- YSc₂Hf₃Ir₆ (Immm, No. 71): DFT (r2SCAN) mean nearest-neighbour (NN) distance of yttrium for a coordination number of 14 3.064 Å